Relaxed structures from a DFT study of SiH2I2 adsorbed on Co/Si-terminated CoSi(100) precovered with 3.2 Me-amd per nm²

They can include metastable forms and reference structures, such as a clean host or a free molecule. Learned potentials proposed many of the starting structures, and made any amorphous part.

A slab (C20Co64H47I2N10Si65), relaxed in rev-vdW-DF2 with the first 64 atoms held:
208
Lattice="12.4992 0 0 0 12.4992 0 0 0 27.5" pbc="T T F"
Co 0 2.219 6
Co 6.25 2.219 6
Co 3.125 5.344 6
Co 9.374 5.344 6
Co 0 8.469 6
Co 6.25 8.469 6
Co 3.125 11.594 6
Co 9.374 11.594 6
Si 0.983 0 6.055
Si 7.232 0 6.055
Si 4.107 3.125 6.055
Si 10.357 3.125 6.055
Si 0.983 6.25 6.055
Si 7.232 6.25 6.055
Si 4.107 9.374 6.055
Si 10.357 9.374 6.055
Si 4.687 0.58 6.874
Si 10.937 0.58 6.874
Co 2.468 1.562 6.929
Co 8.718 1.562 6.929
Si 1.562 3.704 6.874
Si 7.812 3.704 6.874
Co 5.593 4.687 6.929
Co 11.842 4.687 6.929
Si 4.687 6.829 6.874
Si 10.937 6.829 6.874
Co 2.468 7.812 6.929
Co 8.718 7.812 6.929
Si 1.562 9.954 6.874
Si 7.812 9.954 6.874
Co 5.593 10.937 6.929
Co 11.842 10.937 6.929
Co 4.687 2.468 8.21
Co 10.937 2.468 8.21
Co 1.562 5.593 8.21
Co 7.812 5.593 8.21
Co 4.687 8.718 8.21
Co 10.937 8.718 8.21
Co 1.562 11.842 8.21
Co 7.812 11.842 8.21
Si 0.58 1.562 8.264
Si 6.829 1.562 8.264
Si 3.704 4.687 8.264
Si 9.954 4.687 8.264
Si 0.58 7.812 8.264
Si 6.829 7.812 8.264
Si 3.704 10.937 8.264
Si 9.954 10.937 8.264
Co 5.344 0 9.138
Co 11.594 0 9.138
Si 3.125 0.983 9.084
Si 9.374 0.983 9.084
Co 2.219 3.125 9.138
Co 8.469 3.125 9.138
Si 0 4.107 9.084
Si 6.25 4.107 9.084
Co 5.344 6.25 9.138
Co 11.594 6.25 9.138
Si 3.125 7.232 9.084
Si 9.374 7.232 9.084
Co 2.219 9.374 9.138
Co 8.469 9.374 9.138
Si 0 10.357 9.084
Si 6.25 10.357 9.084
Co 6.256 2.227 10.427
Co 3.152 5.346 10.406
Co 9.385 5.333 10.435
Co 0.019 8.468 10.409
Co 6.27 8.462 10.412
Co 3.133 11.596 10.424
Co 9.404 11.616 10.426
Si 0.985 0.004 10.495
Si 7.236 0.016 10.488
Co 12.478 2.196 10.452
Si 4.106 3.116 10.492
Si 0.996 6.244 10.453
Si 7.235 6.238 10.479
Si 4.123 9.38 10.479
Si 10.36 9.382 10.455
Si 10.346 3.083 10.574
Si 4.679 0.559 11.285
Si 1.572 3.674 11.296
Si 7.809 3.67 11.344
Co 5.597 4.661 11.342
Co 11.842 4.651 11.348
Si 4.733 6.826 11.284
Si 10.958 6.801 11.29
Co 2.474 7.827 11.302
Co 8.72 7.811 11.313
Si 1.594 9.944 11.283
Si 7.815 9.933 11.307
Co 5.608 10.897 11.315
Co 11.85 10.93 11.298
Si 10.957 0.581 11.383
Co 2.466 1.54 11.362
Co 8.759 1.541 11.392
Co 1.627 5.611 12.54
Co 10.972 8.707 12.547
Co 4.696 2.44 12.597
Co 7.802 5.589 12.58
Co 4.738 8.752 12.592
Co 1.587 11.784 12.61
Co 7.831 11.829 12.555
Si 0.593 7.747 12.738
Si 0.615 1.425 12.822
Si 6.843 1.59 12.843
Si 3.731 4.627 12.77
Si 9.956 4.685 12.814
Si 6.831 7.804 12.814
Si 3.706 10.919 12.837
Si 9.924 10.862 12.76
Co 10.977 2.39 12.96
Si 3.238 7.122 13.333
Co 5.323 12.456 13.33
Si 0.117 4.088 13.439
Si 9.451 7.122 13.39
Si 0.079 10.193 13.355
Co 2.214 3.056 13.482
Co 8.461 3.103 13.516
Co 5.336 6.178 13.465
Co 11.608 6.168 13.492
Co 8.499 9.217 13.527
Si 9.386 0.776 13.641
Co 2.231 9.209 13.636
Si 6.399 10.339 13.583
Co 11.563 12.219 13.567
Si 3.177 0.908 13.668
Si 6.229 4.025 13.664
H 3.003 9.569 14.932
N 11.2 2.693 15.052
H 0.48 1.592 15.224
N 9.165 3.817 15.208
H 2.401 5.249 15.306
H 7.893 5.479 15.272
N 9.204 0.42 15.441
H 7.327 1.239 15.398
N 2.532 3.183 15.389
N 5.422 6.245 15.396
H 5.166 8.307 15.415
N 8.465 9.389 15.444
N 6.413 10.398 15.42
H 4.784 11.643 15.383
N 2.829 0.91 15.51
N 5.716 3.97 15.47
N 11.261 11.89 15.463
H 5.465 1.906 15.579
Si 1.933 8.218 15.559
H 10.466 8.874 15.555
H 0.642 11.014 15.693
H 2.674 11.342 15.739
C 10.28 3.342 15.774
C 12.276 2.131 15.861
I 12.218 6.707 15.939
H 2.864 7.111 15.947
C 8.531 4.903 15.953
C 8.038 0.885 16.148
C 2.675 2.105 16.126
C 2.417 4.46 16.061
C 5.556 5.151 16.114
C 5.465 7.51 16.104
C 7.442 9.876 16.115
C 5.332 11.038 16.127
C 10.182 12.289 16.113
C 9.57 8.805 16.176
C 5.619 2.757 16.257
C 12.218 11.134 16.259
H 0.31 2.928 16.396
H 9.282 5.595 16.37
H 6.497 7.712 16.434
H 9.393 7.732 16.371
C 2.707 12.24 16.363
H 11.842 10.129 16.513
H 11.905 1.416 16.607
H 1.482 4.543 16.643
H 4.629 10.315 16.577
H 7.548 0.088 16.726
H 3.257 4.657 16.741
H 8.275 1.728 16.82
H 7.916 4.522 16.784
H 6.512 2.585 16.876
H 4.759 2.805 16.93
H 5.684 11.724 16.915
H 4.801 7.54 16.984
H 1.786 12.282 16.951
H 9.775 9.297 17.139
H 3.533 12.147 17.082
H 12.468 11.632 17.21
C 10.498 3.519 17.267
H 11.346 4.191 17.473
C 2.595 2.133 17.636
C 5.609 5.239 17.623
C 7.338 9.823 17.623
C 10.086 12.119 17.613
H 10.734 2.553 17.734
H 9.615 3.925 17.768
H 6.424 5.916 17.924
H 6.298 9.643 17.926
H 10.23 11.074 17.914
H 1.622 1.732 17.966
H 2.686 3.147 18.035
H 4.681 5.668 18.033
H 7.954 9.019 18.04
I 2.041 9.112 18.035
H 9.136 12.474 18.017
H 10.89 0.192 18.106
H 3.367 1.502 18.098
H 5.782 4.27 18.1
H 7.654 10.766 18.095

A slab (C20Co64H47I2N10Si65), relaxed in rev-vdW-DF2 with the first 64 atoms held:
208
Lattice="12.4992 0 0 0 12.4992 0 0 0 27.5" pbc="T T F"
Co 0 2.219 6
Co 6.25 2.219 6
Co 3.125 5.344 6
Co 9.374 5.344 6
Co 0 8.469 6
Co 6.25 8.469 6
Co 3.125 11.594 6
Co 9.374 11.594 6
Si 0.983 0 6.055
Si 7.232 0 6.055
Si 4.107 3.125 6.055
Si 10.357 3.125 6.055
Si 0.983 6.25 6.055
Si 7.232 6.25 6.055
Si 4.107 9.374 6.055
Si 10.357 9.374 6.055
Si 4.687 0.58 6.874
Si 10.937 0.58 6.874
Co 2.468 1.562 6.929
Co 8.718 1.562 6.929
Si 1.562 3.704 6.874
Si 7.812 3.704 6.874
Co 5.593 4.687 6.929
Co 11.842 4.687 6.929
Si 4.687 6.829 6.874
Si 10.937 6.829 6.874
Co 2.468 7.812 6.929
Co 8.718 7.812 6.929
Si 1.562 9.954 6.874
Si 7.812 9.954 6.874
Co 5.593 10.937 6.929
Co 11.842 10.937 6.929
Co 4.687 2.468 8.21
Co 10.937 2.468 8.21
Co 1.562 5.593 8.21
Co 7.812 5.593 8.21
Co 4.687 8.718 8.21
Co 10.937 8.718 8.21
Co 1.562 11.842 8.21
Co 7.812 11.842 8.21
Si 0.58 1.562 8.264
Si 6.829 1.562 8.264
Si 3.704 4.687 8.264
Si 9.954 4.687 8.264
Si 0.58 7.812 8.264
Si 6.829 7.812 8.264
Si 3.704 10.937 8.264
Si 9.954 10.937 8.264
Co 5.344 0 9.138
Co 11.594 0 9.138
Si 3.125 0.983 9.084
Si 9.374 0.983 9.084
Co 2.219 3.125 9.138
Co 8.469 3.125 9.138
Si 0 4.107 9.084
Si 6.25 4.107 9.084
Co 5.344 6.25 9.138
Co 11.594 6.25 9.138
Si 3.125 7.232 9.084
Si 9.374 7.232 9.084
Co 2.219 9.374 9.138
Co 8.469 9.374 9.138
Si 0 10.357 9.084
Si 6.25 10.357 9.084
Co 0.015 2.224 10.422
Co 6.272 2.218 10.418
Co 3.137 5.335 10.417
Co 9.389 5.344 10.427
Co 0.01 8.471 10.424
Co 6.264 8.476 10.424
Co 3.141 11.605 10.417
Co 9.395 11.607 10.422
Si 4.11 3.105 10.485
Si 10.357 3.112 10.494
Si 0.979 6.244 10.473
Si 7.24 6.244 10.49
Si 4.109 9.38 10.486
Si 10.359 9.371 10.498
Si 0.982 12.491 10.495
Si 7.237 12.498 10.5
Si 4.705 0.559 11.319
Si 10.96 0.555 11.335
Si 1.595 3.679 11.309
Si 7.837 3.693 11.329
Co 5.606 4.657 11.284
Co 11.839 4.676 11.327
Si 4.694 6.812 11.294
Si 10.953 6.804 11.336
Co 2.48 7.766 11.294
Co 8.74 7.765 11.328
Si 1.563 9.917 11.298
Si 7.816 9.94 11.286
Co 5.606 10.918 11.348
Co 2.481 1.53 11.352
Co 8.735 1.542 11.356
Co 11.856 10.914 11.35
Co 4.723 2.467 12.593
Co 10.969 2.459 12.61
Co 1.595 5.607 12.573
Co 7.858 5.625 12.613
Co 4.726 8.718 12.575
Co 10.97 8.703 12.594
Co 1.607 11.794 12.579
Co 7.862 11.825 12.596
Si 0.612 1.515 12.8
Si 6.855 1.535 12.791
Si 3.72 4.664 12.782
Si 9.948 4.659 12.817
Si 0.575 7.78 12.831
Si 6.847 7.813 12.824
Si 3.735 10.926 12.83
Si 10.002 10.939 12.842
Co 8.479 9.336 13.33
Si 0.109 4 13.398
Si 6.307 4.075 13.42
Co 5.329 6.19 13.409
Co 2.247 9.283 13.368
Co 2.253 3.037 13.495
Co 8.465 3.027 13.526
Si 3.216 7.171 13.451
Co 5.396 12.423 13.465
Co 11.664 12.402 13.503
Si 3.175 0.873 13.595
Si 9.45 0.899 13.622
Co 11.609 6.081 13.559
Si 9.509 7.21 13.616
Si 0.087 10.267 13.627
Si 6.319 10.284 13.613
N 2.737 0.736 15.408
N 9.063 0.717 15.435
H 11.48 2.015 15.441
N 2.623 3.032 15.42
H 5.58 8.124 15.445
N 5.887 10.196 15.422
H 2.507 11.163 15.371
H 9.524 11.178 15.409
N 5.655 12.483 15.392
N 11.923 12.47 15.431
H 4.97 1.95 15.51
N 8.583 2.972 15.463
H 2.879 5.105 15.466
N 11.477 6.111 15.49
N 9.43 7.16 15.463
H 0.231 8.164 15.525
H 7.86 8.514 15.454
N 12.352 10.204 15.468
H 8.265 5.028 15.591
H 1.005 5.748 15.669
H 6.673 1.768 15.808
C 5.703 1.301 16.004
C 11.877 1.254 16.127
C 8.77 1.839 16.128
C 2.713 1.895 16.097
C 3.032 4.239 16.119
C 5.418 8.995 16.097
C 5.813 11.381 16.094
C 12.161 11.371 16.129
C 9.108 11.923 16.1
C 2.673 11.965 16.109
C 8.19 4.144 16.232
C 10.435 6.577 16.152
C 8.387 7.874 16.181
C 0.215 9.012 16.218
C 0.096 5.583 16.255
H 4.327 9.052 16.277
H 0.389 1.576 16.42
H 4.113 4.213 16.361
H 0.002 4.491 16.419
H 8.1 11.582 16.37
H 7.133 4.068 16.565
H 7.644 7.194 16.636
H 1.217 9.098 16.681
H 3.594 11.739 16.661
H 1.841 11.955 16.817
H 11.244 1.238 17.028
H 3.07 7.168 16.981
H 8.799 8.537 16.963
H 11.982 8.794 17.013
H 9.734 11.937 17.003
H 5.512 1.298 17.087
H 8.819 4.292 17.126
H 2.473 4.397 17.061
H 5.928 8.815 17.059
H 0.221 6.079 17.234
C 8.636 1.806 17.632
C 2.835 1.91 17.603
C 5.919 11.329 17.603
C 12.201 11.333 17.641
C 10.333 6.471 17.657
H 3.722 2.484 17.911
H 6.73 10.648 17.904
H 8.61 0.786 18.027
H 2.918 0.903 18.025
H 7.719 2.321 17.952
H 10.76 5.524 18.009
H 9.29 6.519 17.987
H 0.571 10.768 18.008
H 11.308 10.812 18.026
H 6.118 12.309 18.046
H 9.482 2.334 18.105
H 1.962 2.406 18.059
H 4.994 10.932 18.054
H 12.23 12.332 18.084
H 10.88 7.287 18.161
Si 3.211 6.921 18.442
I 5.433 5.951 18.89
H 2.19 5.981 18.977
I 2.896 9.06 19.64

A slab (C20Co64H47I2N10Si65), relaxed in rev-vdW-DF2 with the first 64 atoms held:
208
Lattice="12.4992 0 0 0 12.4992 0 0 0 27.5" pbc="T T F"
Co 0 2.219 6
Co 6.25 2.219 6
Co 3.125 5.344 6
Co 9.374 5.344 6
Co 0 8.469 6
Co 6.25 8.469 6
Co 3.125 11.594 6
Co 9.374 11.594 6
Si 0.983 0 6.055
Si 7.232 0 6.055
Si 4.107 3.125 6.055
Si 10.357 3.125 6.055
Si 0.983 6.25 6.055
Si 7.232 6.25 6.055
Si 4.107 9.374 6.055
Si 10.357 9.374 6.055
Si 4.687 0.58 6.874
Si 10.937 0.58 6.874
Co 2.468 1.562 6.929
Co 8.718 1.562 6.929
Si 1.562 3.704 6.874
Si 7.812 3.704 6.874
Co 5.593 4.687 6.929
Co 11.842 4.687 6.929
Si 4.687 6.829 6.874
Si 10.937 6.829 6.874
Co 2.468 7.812 6.929
Co 8.718 7.812 6.929
Si 1.562 9.954 6.874
Si 7.812 9.954 6.874
Co 5.593 10.937 6.929
Co 11.842 10.937 6.929
Co 4.687 2.468 8.21
Co 10.937 2.468 8.21
Co 1.562 5.593 8.21
Co 7.812 5.593 8.21
Co 4.687 8.718 8.21
Co 10.937 8.718 8.21
Co 1.562 11.842 8.21
Co 7.812 11.842 8.21
Si 0.58 1.562 8.264
Si 6.829 1.562 8.264
Si 3.704 4.687 8.264
Si 9.954 4.687 8.264
Si 0.58 7.812 8.264
Si 6.829 7.812 8.264
Si 3.704 10.937 8.264
Si 9.954 10.937 8.264
Co 5.344 0 9.138
Co 11.594 0 9.138
Si 3.125 0.983 9.084
Si 9.374 0.983 9.084
Co 2.219 3.125 9.138
Co 8.469 3.125 9.138
Si 0 4.107 9.084
Si 6.25 4.107 9.084
Co 5.344 6.25 9.138
Co 11.594 6.25 9.138
Si 3.125 7.232 9.084
Si 9.374 7.232 9.084
Co 2.219 9.374 9.138
Co 8.469 9.374 9.138
Si 0 10.357 9.084
Si 6.25 10.357 9.084
Co 0.015 2.225 10.423
Co 6.272 2.217 10.418
Co 3.137 5.335 10.416
Co 9.389 5.343 10.427
Co 0.01 8.472 10.424
Co 6.265 8.476 10.423
Co 3.142 11.606 10.418
Co 9.395 11.608 10.423
Si 4.11 3.104 10.486
Si 10.357 3.111 10.495
Si 0.978 6.245 10.472
Si 7.241 6.243 10.489
Si 4.109 9.381 10.484
Si 10.359 9.372 10.498
Si 0.983 12.493 10.497
Si 7.237 12.498 10.501
Si 4.706 0.558 11.321
Si 10.96 0.555 11.336
Si 1.595 3.68 11.31
Si 7.837 3.692 11.329
Co 5.606 4.656 11.283
Co 11.838 4.676 11.327
Si 4.695 6.812 11.291
Si 10.952 6.804 11.336
Co 2.479 7.767 11.29
Co 8.74 7.765 11.326
Si 1.563 9.92 11.297
Si 7.816 9.94 11.285
Co 5.606 10.918 11.348
Co 2.481 1.532 11.355
Co 8.733 1.542 11.358
Co 11.856 10.915 11.35
Co 4.725 2.465 12.595
Co 10.968 2.459 12.611
Co 1.594 5.609 12.571
Co 7.858 5.624 12.612
Co 4.726 8.717 12.571
Co 10.969 8.704 12.594
Co 1.61 11.797 12.583
Co 7.861 11.823 12.597
Si 0.613 1.517 12.803
Si 6.855 1.531 12.797
Si 3.721 4.666 12.781
Si 9.947 4.658 12.819
Si 0.574 7.782 12.828
Si 6.848 7.811 12.822
Si 3.736 10.926 12.83
Si 10.002 10.939 12.844
Co 8.48 9.334 13.328
Si 0.109 4.003 13.4
Si 6.306 4.074 13.418
Co 5.329 6.191 13.405
Si 3.215 7.17 13.441
Co 2.248 9.283 13.364
Co 2.256 3.047 13.499
Co 8.461 3.027 13.527
Co 5.396 12.417 13.469
Co 11.664 12.401 13.503
Si 3.178 0.881 13.6
Si 9.448 0.9 13.624
Co 11.607 6.084 13.556
Si 9.507 7.21 13.618
Si 0.091 10.268 13.628
Si 6.317 10.274 13.609
N 9.064 0.721 15.437
N 2.745 0.756 15.416
H 11.467 2.009 15.44
N 2.637 3.054 15.426
H 5.545 8.104 15.437
N 5.887 10.171 15.418
H 2.563 11.178 15.381
H 9.508 11.178 15.407
N 5.647 12.461 15.394
N 11.922 12.467 15.43
H 5.076 1.965 15.463
N 8.567 2.973 15.464
H 2.921 5.128 15.484
N 11.482 6.122 15.486
N 9.426 7.152 15.466
H 0.296 8.171 15.53
H 7.825 8.468 15.462
N 12.368 10.203 15.469
H 8.232 5.026 15.583
H 1.013 5.763 15.655
C 5.668 1.257 16.057
C 11.878 1.253 16.122
H 6.685 1.661 16.076
C 8.777 1.845 16.13
C 2.711 1.917 16.102
C 3.028 4.259 16.143
C 5.399 8.975 16.092
C 5.818 11.355 16.09
C 12.166 11.369 16.129
C 9.11 11.928 16.104
C 2.685 11.986 16.119
C 8.185 4.147 16.234
C 0.107 5.596 16.245
C 10.44 6.58 16.152
C 8.372 7.845 16.188
C 0.255 9.019 16.222
H 4.311 9.045 16.281
H 0.393 1.581 16.398
H 4.094 4.22 16.444
H 0.014 4.503 16.405
H 8.104 11.596 16.392
H 7.139 4.063 16.6
H 7.648 7.15 16.652
H 1.252 9.125 16.692
H 3.591 11.785 16.706
H 1.829 11.959 16.798
H 11.26 1.236 17.034
H 8.774 8.521 16.964
H 12.023 8.782 17.012
H 9.751 11.936 16.997
H 5.274 1.223 17.083
H 8.839 4.31 17.106
H 2.425 4.428 17.054
H 5.909 8.782 17.051
H 0.239 6.09 17.223
C 8.692 1.826 17.639
C 2.782 1.931 17.612
C 5.959 11.323 17.597
C 12.2 11.329 17.64
C 10.35 6.478 17.657
H 6.676 10.545 17.895
H 8.719 0.811 18.046
H 2.836 0.924 18.04
H 7.769 2.312 17.987
H 1.901 2.441 18.034
H 3.664 2.495 17.952
H 10.788 5.535 18.009
H 9.309 6.518 17.996
H 0.577 10.779 18.01
H 11.314 10.792 18.02
H 6.311 12.28 17.997
H 9.534 2.392 18.074
H 5.001 11.088 18.091
H 12.212 12.328 18.087
H 10.895 7.298 18.155
I 3.127 6.968 18.654
H 5.459 8.92 19.813
Si 4.079 8.577 20.251
I 2.792 10.688 20.393
H 4.085 7.966 21.607

A slab (C20Co64H47I2N10Si65), relaxed in rev-vdW-DF2 with the first 64 atoms held:
208
Lattice="12.4992 0 0 0 12.4992 0 0 0 27.5" pbc="T T F"
Co 0 2.219 6
Co 6.25 2.219 6
Co 3.125 5.344 6
Co 9.374 5.344 6
Co 0 8.469 6
Co 6.25 8.469 6
Co 3.125 11.594 6
Co 9.374 11.594 6
Si 0.983 0 6.055
Si 7.232 0 6.055
Si 4.107 3.125 6.055
Si 10.357 3.125 6.055
Si 0.983 6.25 6.055
Si 7.232 6.25 6.055
Si 4.107 9.374 6.055
Si 10.357 9.374 6.055
Si 4.687 0.58 6.874
Si 10.937 0.58 6.874
Co 2.468 1.562 6.929
Co 8.718 1.562 6.929
Si 1.562 3.704 6.874
Si 7.812 3.704 6.874
Co 5.593 4.687 6.929
Co 11.842 4.687 6.929
Si 4.687 6.829 6.874
Si 10.937 6.829 6.874
Co 2.468 7.812 6.929
Co 8.718 7.812 6.929
Si 1.562 9.954 6.874
Si 7.812 9.954 6.874
Co 5.593 10.937 6.929
Co 11.842 10.937 6.929
Co 4.687 2.468 8.21
Co 10.937 2.468 8.21
Co 1.562 5.593 8.21
Co 7.812 5.593 8.21
Co 4.687 8.718 8.21
Co 10.937 8.718 8.21
Co 1.562 11.842 8.21
Co 7.812 11.842 8.21
Si 0.58 1.562 8.264
Si 6.829 1.562 8.264
Si 3.704 4.687 8.264
Si 9.954 4.687 8.264
Si 0.58 7.812 8.264
Si 6.829 7.812 8.264
Si 3.704 10.937 8.264
Si 9.954 10.937 8.264
Co 5.344 0 9.138
Co 11.594 0 9.138
Si 3.125 0.983 9.084
Si 9.374 0.983 9.084
Co 2.219 3.125 9.138
Co 8.469 3.125 9.138
Si 0 4.107 9.084
Si 6.25 4.107 9.084
Co 5.344 6.25 9.138
Co 11.594 6.25 9.138
Si 3.125 7.232 9.084
Si 9.374 7.232 9.084
Co 2.219 9.374 9.138
Co 8.469 9.374 9.138
Si 0 10.357 9.084
Si 6.25 10.357 9.084
Co 0.016 2.231 10.421
Co 6.277 2.233 10.421
Co 3.145 5.346 10.426
Co 9.393 5.342 10.428
Co 0.01 8.468 10.427
Co 6.257 8.467 10.425
Co 3.14 11.594 10.415
Co 9.387 11.595 10.412
Si 4.121 3.13 10.471
Si 10.357 3.118 10.485
Si 7.241 6.245 10.491
Si 0.986 6.252 10.489
Si 4.106 9.369 10.502
Si 10.356 9.364 10.496
Si 0.98 12.483 10.489
Si 7.235 12.49 10.49
Si 4.716 0.567 11.301
Si 10.946 0.558 11.309
Co 2.479 1.54 11.296
Co 8.731 1.529 11.347
Si 1.594 3.699 11.295
Si 7.863 3.683 11.328
Co 5.609 4.687 11.326
Co 11.847 4.684 11.322
Si 4.709 6.805 11.335
Si 10.951 6.805 11.338
Co 2.485 7.758 11.336
Co 8.734 7.758 11.333
Si 1.56 9.93 11.292
Si 7.8 9.923 11.287
Co 11.856 10.914 11.338
Co 5.592 10.922 11.351
Co 4.734 2.497 12.575
Co 10.948 2.465 12.585
Co 1.615 5.597 12.6
Co 7.874 5.61 12.613
Co 4.713 8.692 12.6
Co 10.965 8.705 12.595
Co 1.62 11.834 12.599
Co 7.839 11.805 12.577
Si 0.593 1.536 12.76
Si 6.867 1.514 12.786
Si 9.956 4.647 12.827
Si 3.716 4.668 12.824
Si 0.566 7.778 12.835
Si 6.82 7.775 12.845
Si 9.988 10.918 12.811
Si 3.752 10.892 12.867
Co 2.207 9.32 13.34
Co 8.451 9.321 13.336
Si 3.22 0.904 13.389
Si 0.089 3.992 13.389
Si 6.375 4.008 13.4
Co 11.646 12.442 13.434
Co 2.232 3.024 13.457
Co 8.494 2.968 13.549
Co 5.365 12.455 13.477
Si 9.439 0.821 13.601
Co 5.359 6.072 13.577
Co 11.606 6.078 13.566
Si 3.249 7.19 13.602
Si 9.511 7.213 13.618
Si 0.064 10.304 13.615
Si 6.301 10.297 13.633
N 12.016 0.136 15.335
H 9.35 10.975 15.299
N 5.607 0.054 15.399
N 9.035 0.533 15.404
H 5.383 2.122 15.389
H 11.409 2.13 15.418
N 3.119 7.099 15.44
H 1.613 8.515 15.374
H 7.923 8.585 15.419
N 12.354 10.364 15.449
N 8.751 2.807 15.491
N 5.139 6.008 15.506
N 11.467 6.089 15.5
N 9.458 7.197 15.468
H 5.685 8.222 15.477
N 5.921 10.279 15.459
H 8.94 4.862 15.631
H 11.935 8.345 15.599
H 7.111 5.45 15.723
H 0.948 5.494 15.691
C 12.049 1.437 15.983
H 0.569 1.855 15.973
I 2.807 3.423 16.045
C 5.558 1.317 16.111
C 8.885 1.654 16.132
C 4.086 6.474 16.149
C 2.186 7.961 16.139
C 5.748 11.455 16.107
C 12.345 11.586 16.051
C 9.118 11.738 16.057
C 0.011 5.407 16.248
C 10.45 6.599 16.166
C 8.496 8.02 16.176
C 5.592 9.063 16.17
C 11.919 9.232 16.238
C 9.024 3.991 16.283
C 6.181 5.362 16.285
H 5.97 4.284 16.43
H 12.287 4.328 16.352
H 4.552 9.101 16.53
H 8.16 11.452 16.517
H 6.503 1.535 16.634
H 10.886 9.383 16.595
H 10.051 3.957 16.688
H 4.739 1.335 16.848
H 1.475 7.402 16.762
H 7.785 7.423 16.766
H 2.692 8.712 16.772
H 8.978 8.755 16.844
H 9.91 11.705 16.822
H 11.707 1.394 17.029
H 6.244 8.877 17.041
H 8.334 4.118 17.137
H 0.054 9.042 17.122
H 0.167 5.815 17.261
H 6.329 5.824 17.278
C 0.247 11.694 17.501
H 0.949 0.03 17.634
C 8.921 1.609 17.641
C 3.945 6.391 17.65
C 5.687 11.48 17.616
C 10.354 6.553 17.673
H 0.741 10.778 17.845
H 2.888 6.395 17.943
H 8.773 0.595 18.026
H 9.889 1.978 18.02
H 4.397 5.473 18.041
H 9.307 6.586 17.999
H 4.636 11.499 17.955
H 6.169 12.38 18.016
H 8.146 2.259 18.071
H 10.805 5.641 18.08
H 4.434 7.248 18.144
H 10.87 7.412 18.133
H 6.168 10.604 18.064
H 11.887 11.887 18.167
Si 2.556 2.641 18.478
H 2.684 1.151 18.57
H 3.661 3.233 19.302
I 0.424 3.187 19.692
